With SevenNet-l3i5 (machine-learned potential), we obtain for Zr2GeSiO8 (Cmmm, orthorhombic) a formation energy of -2.58 eV/atom.
Calculations on HfCrFe2 (P4/mmm, tetragonal) (-3.6% uniaxial strain parallel to [001]) with GGA-PBE yield a calculated band gap of 0.00 eV.
With PBE+U, we obtain for SrMn2O4 (Pnma, orthorhombic) a net magnetic moment of 1.14 μB/atom.
With PET-OMat-S (machine-learned potential), we obtain for CaMgAsCl (Pmm2, orthorhombic) a lowest optical phonon at the zone centre (negative if imaginary) of 64.68 cm⁻¹.